First-principles data

orthorhombic Mn₄Ba₃As₂P₄ (No. 25), transition: Néel; r2SCAN fit to orders, mean field; mean-field Néel temperature T_N from energy mapping 1357 K
tetragonal MnKAs (No. 129), transition: Néel; r2SCAN+rVV10 fit to orders, mean field; mean-field Néel temperature T_N from energy mapping 1254 K
cubic perovskite thallium manganese chloride (No. 221), transition: Néel; r2SCAN+rVV10 fit to orders, mean field; mean-field Néel temperature T_N from energy mapping 297 K
Mn4AsCl5 (C2/m), transition: Néel; r2SCAN+U+rVV10 fit to orders, mean field; mean-field Néel temperature T_N from energy mapping 160 K